Task: estimate the r2SCAN + transition-state theory with r2SCAN vibrations result for Al3Ti (I4/mmm) (0.2 at.% excess Al, D022 structure) (remark: this method missed its lab check on diffusion in compounds; a lower path may exist).
Answer: Arrhenius activation energy at 300 °C of the net-transport (not tracer) diffusivity of Ti (along c) 4.82 eV, log10 of the net-transport (not tracer) diffusivity of Ti in cm²/s at 100 °C (along c) -66.4, log10 of the net-transport (not tracer) diffusivity of Ti in cm²/s at 300 °C (along c) -43.8, log10 of the net-transport (not tracer) diffusivity of Ti in cm²/s at 400 °C (along c) -37.5, prefactor of the net-transport (not tracer) diffusivity of Ti (along c) 0.03 cm²/s and activation volume of the net-transport (not tracer) diffusivity of Ti (along c) 1.21 atomic volumes

Task: estimate the DFT (PBEsol) result for perovskite SrTiO3 with 3 Ba for Sr in 4 formula units (lowest arrangement found, (111) film clamped to the lattice of SrRuO3, space group Pm, pseudocubic axes a ≤ b ≤ c) (remark: not checked against measurements; for one orientation of the dopants; omits the quantum motion that keeps real SrTiO3 non-polar; includes local shifts around the defects).
Answer: mean polar displacement of Ti along a 0.071 Å, mean polar displacement of Ti along b 0.074 Å and mean polar displacement of Ti along c 0.074 Å